Crystal  System  Functional  Remark  Result
the reaction CH3CH(CH3)NCHCHNC(CH2)CH3* → CH3CH(CH3)NCH* + CH3C(CH2)NCH* on Ni/Si-terminated NiSi(010) (axes b < a < c)  -  RPBE//rev-vdW-DF2  the saddle has no imaginary mode on a rigid slab; may include a sideways shift of the top layer, which this method favours  forward barrier Ea,fwd, referenced to the adsorbed reactant 1.64 eV; TS energy vs. gas-phase reactant -0.45 eV
amorphous Ga-Zn oxide (Ga:Zn = 1:1)  O atom (neighbours Ga at 1.82 Å (which has 4 O), Ga at 1.94 Å (3 O), Ga at 1.96 Å (5 O); 2.8 Å from the defect) at an O vacancy (charge 0; the missing O was bonded to 3 Ga; nearest metals Ga at 1.5 Å, Ga at 1.7 Å, Ga at 2.7 Å, Zn at 3.1 Å and Zn at 3.2 Å), 1 eV broadening, energy scale calibrated to ZnO's measured peak  r²SCAN with half a core hole  such values missed their lab check; a learned potential made the glass  oxygen K-edge XAS onset (0.25 Mb cross-section threshold) 532.61 eV; spectral centroid Ec of the oxygen K-edge absorption in the range 528 to 548 eV 539.09 eV; energy position of peak 1 of 3 in the O K-edge X-ray absorption near-edge structure 535.9 eV; O K-edge XAS peak position (peak 2 of 3) 540.2 eV; energy of the 3rd of 3 absorption maxima at the oxygen K edge 546.7 eV